Calculated properties

We ran r²SCAN on S on O's site in monoclinic HfO2 in P21/c (in its lowest form at each charge) (remark: not checked against measurements) and found that its relaxation volume ΔV_rel of the +2 charge state, Fermi energy at the valence band edge is 6.3 Å3, its trace of the relaxation volume tensor for q = +2, E_F at the CBM is 8.0 Å3, its strain derivative of the defect formation energy, dE_f/dε, for biaxial tension in the (001) plane, q = +2, E_F at the VBM is -198 meV/% and its slope of defect formation energy vs. tensile strain, uniaxial stress along [100], charge +2, Fermi level at the valence band edge is -5 meV/%. When rocksalt-structured GaN with 25% of its cation sites taken by Ca and 25% by Ti (stress-free, one quasi-random Ga24Ca12Ti12N48 cell) is calculated with GGA-PBEsol (remark: the same calculation in HSE06 missed its lab check), the computed VBM–CBM gap (counting any defect levels) is 1.51 eV. We ran r²SCAN on a Si dangling bond (backed by two N and one O) with added H near the interface of SiO2 on Si3N4 (0.7 Å into the amorphous Si3N4 from interface 2) (remark: one site in one model; a lower structure may be missing; not checked against measurements) and found that its H binding energy at fixed charge state q = 0 (free-atom reference, positive = bound) is 4.04 eV, its binding energy E_b referenced to an isolated H atom, positive for a bound state, for the Fermi level at the middle of the amorphous Si3N4 band gap is 3.97 eV and its E_bind of H (isolated-atom reference, positive = stable against loss of the atom), E_F at the amorphous Si3N4 CBM is 2.20 eV. We ran RPBE//PBE0-D3(BJ) on the gas-phase reaction AlH2(CH2CHCH2) → AlH(CH2CHCH2) + H (remark: not checked against measurements) and found that its ΔH_r(T = 298 K) is 309.3 kJ mol⁻¹. We ran HSE06 on r2SCAN geometries (VASP) on Cd substituting for Ga at the (110) antiphase boundary in GaSb in No. 216 (charge -1) (remark: not checked against measurements) and found that its E_seg at the site nearest the fault plane, negative for binding is 0.281 eV and its segregation energy at the lowest-energy site near the fault (negative = bound) is -0.030 eV. When a C atom (in C4H10Al; bonded to 2 H, C and Al; one of 2 alike) of the adsorbed product of the step Si-H* + AlEt3 → Si-AlEt2* + C2H6 on dimerized Si(100) (2×1) with a monolayer of H, one on each dimer atom (coverage 0.85 per nm²) is calculated with r2SCAN ΔSCF on r2SCAN+rVV10 geometries (remark: its lab check passed, but had no case like this; the product may have lower forms), the C 1s core-electron binding energy (CEBE) from the adsorbate-free substrate's vacuum level on a scale anchored to one measured line is 288.32 eV. We ran r2SCAN+rVV10 on butanal adsorbed on TiN(111), with a full layer of O in the places of the next N (coverage 1.08 per nm², intact) (remark: not checked against measurements; an idealized termination; a bond of the surface opens) and found that its adsorption energy (negative if bound) is -0.80 eV. When MnP-type PdSi in Pnma is calculated with r2SCAN+rVV10//rev-vdW-DF2 (remark: counts from a falsely ferromagnetic state of an element), the formation enthalpy is -0.52 eV atom⁻¹. Measurements on it find a formation enthalpy of -57.7 kJ/mol (298 K).